r2SCAN run on Li2HgZnF6 (R3) finished: mean Bader charge (Li) = 0.92 e, mean Bader charge (Hg) = 1.33 e, mean Bader charge (Zn) = 1.51 e, mean Bader charge (F) = -0.78 e
r²SCAN+rVV10 run on B1 neodymium antimonide finished: states at Fermi level with spin-orbit coupling = 0.12 per eV per atom